{"compound": "bcc-W(110)/O/bcc-W(110) with an interfacial O areal density of 3.5 nm⁻²", "system": "listed from the bottom up, close-packed rows parallel", "method": "DFT (PBEsol)", "remark": "the same calculation in r2SCAN missed its lab check; an idealized interface; the parted faces rebuild", "lowest work of separation over all cuts [J/m²]": 5.45}